## rhombohedral LiLuS2 (space group R-3m)
r2SCAN+rVV10 results
electron DOS mass: 1.15 m_0
hole density-of-states effective mass: 2.40 m_0
smallest vertical gap to the next band up among states near the conduction band edge: 2.91 eV
lightest principal electron mass: 0.41 m_0
electron effective mass in the heaviest direction: 0.55 m_0
absolute CBM offset between spin channels: 0.00 eV

## orthorhombic LaTiTaO6 (010) (space group Pna21), slab: large
the study of adsorption in HSE06 (starting from r2SCAN's structures) results
CO adsorption energy (HSE06): -1.04 eV

## tetragonal CuAl3As2Se2 (space group P-4m2)
HSE06 hybrid DFT results
theoretical energy band gap: 2.05 eV

## monoclinic Zn2Sn2Sb3P (space group C2)
r2SCAN+rVV10 results
theoretical energy band gap: 0.31 eV

## rhombohedral GaGeSe (space group R-3m)
HSE06 hybrid DFT results
theoretical energy band gap: 1.04 eV

## Hf2GaO (space group P63/mmc)
r2SCAN meta-GGA results
formation enthalpy: -1.41 eV atom⁻¹

## orthorhombic PdGeS (space group Pca21)
HSE06 hybrid DFT results
theoretical direct band gap: 0.97 eV

## AgRhO2 (space group P63/mmc), (10-12) surface
r2SCAN+U+rVV10 results
E_surf: 1.67 J/m2

## orthorhombic ZrNbP (space group Pnma)
r2SCAN meta-GGA results
bulk elastic modulus: 180 GPa

## tetragonal Ti4CO (space group I41md)
r2SCAN meta-GGA results
magnetization M: 0.00 μB/atom

## tetragonal NbTe4 (niobium tetratelluride) (space group P4/mcc), (100) surface
the study of adsorption in HSE06 (starting from r2SCAN's structures) results
hydrogen adsorption energy calculated with the HSE06 hybrid functional: 0.22 eV
nitrogen adsorption energy calculated with the HSE06 hybrid functional: 2.41 eV
difference in adsorption energies (H minus N) at the HSE06 level: -2.19 eV

## Al7BN8 (space group Cm)
r2SCAN meta-GGA results
G: 139 GPa
tensile modulus: 344 GPa

## tetragonal In5Bi2Te (100) (space group I4/mcm)
r2SCAN+rVV10 results
E_surf: 0.45 J/m2

## Cd4ZnS5 (space group R3m), Ag on Cd's site
the study of a defect (r2SCAN, against HSE06's band edges, with one trapped carrier's self-interaction removed) results
E_form (mid-gap Fermi level, growth conditions favoring the defect): 0.58 eV

## monoclinic Cu2Nb8O21 (space group C2/m)
r2SCAN meta-GGA results
magnetization M: 0.00 μB/atom

## orthorhombic La4PtCu3 (space group Pmm2)
r2SCAN meta-GGA results
root-mean-square Fermi speed ⟨v_F²⟩^(1/2): 3.66 10⁵ m/s
plasma frequency for light polarized along a: 3.41 eV
unscreened plasma frequency along b: 3.89 eV
ωp,c: 2.83 eV

## monoclinic Mn12Ge5 (space group C2/m)
r2SCAN meta-GGA results
bulk elastic modulus: 68 GPa

## orthorhombic MgCd3Se4 (010) (space group Pmn21)
r2SCAN+rVV10 results
ionization energy: 6.20 eV

## orthorhombic Zr3CoN (space group Cmcm), neutral nitrogen vacancy (VN), nitrogen-rich environment
r2SCAN meta-GGA results
formation energy: 4.34 eV

## MgAl2S4 (space group Fd-3m), (311) surface
r2SCAN meta-GGA results
E_surf: 0.70 J/m2

## Nb9VO25 (space group I-4)
r2SCAN+rVV10 results
ρ: 4.52 g/cm^3
energy above the convex hull of competing phases: 5 meV atom⁻¹
E_coh per atom: 6.81 eV atom⁻¹

## orthorhombic La2InTe (space group Cmcm), neutral indium vacancy (VIn), indium-rich environment
r2SCAN meta-GGA results
formation energy: 2.36 eV

## Tl6WO12 (space group R-3), (0001) surface
r2SCAN+rVV10 results
ionization energy: 7.06 eV

## BaIrAs (space group P213), (210) surface
r2SCAN+rVV10 results
workfunction: 3.28 eV

## rhombohedral Ba2CuGa (0001) (space group R3m)
r2SCAN meta-GGA results
non-dissociative NH3 adsorption energy with the r2SCAN functional: -0.47 eV

## rhombohedral YAsO3 (space group R3m)
G0W0 with the Bethe-Salpeter equation (from r2SCAN) results
energy of the lowest-lying direct excitonic state at the G₀W₀+BSE level: 5.77 eV
theoretical exciton binding energy included in the optical gap: 1.05 eV

## orthorhombic Li2SiO3 (lithium metasilicate) (space group Cmc21), (100) surface
r2SCAN+rVV10 results
E_surf: 0.82 J/m2

## orthorhombic Al2HfO5 (space group Cmcm), interstitial fluorine (F(i))
the study of a defect (r2SCAN, against HSE06's band edges) results
E_form (mid-gap Fermi level, growth conditions favoring the defect): -0.34 eV
energy to form the interstitial from its elemental reservoir at a mid-gap Fermi level: -3.30 eV

## SrMg6In2 (space group P4/mmm)
r2SCAN meta-GGA results
G: 22 GPa
tensile modulus: 55 GPa

## K2FeC4O4 (space group Fddd)
G0W0 from r2SCAN results
theoretical minimum direct band gap (G0W0+SOC): 5.88 eV
theoretical offset of the smallest direct gap above the band gap in G0W0 with SOC: 0.06 eV

## SrMn7O12 (space group Im-3)
r2SCAN meta-GGA results
bulk elastic modulus: 209 GPa

## hexagonal ZrTi3 (0001) (space group P63/mmc)
r2SCAN meta-GGA results
workfunction: 4.34 eV